DFT results

When the silicon-fluorine pair (SiLa–FO) in A-type La2O3 (charge +1, spin 1/2, on the O site with 6 La at a mean 2.73 Å, about C1 symmetry, nucleus: O with 4 La at 2.32 to 2.43 Å, 4.57 Å from the atom with the most spin) is calculated with r2SCAN on HSE06 geometries (remark: this charge is never the stable one; the cell is far too small for this state; in a test radical the isotropic part was over 25% off the all-electron value), the ¹⁷O A_iso is -4.65 MHz and the ¹⁷O anisotropic hfi parameter (A∥ − a)/2 is -4.26 MHz.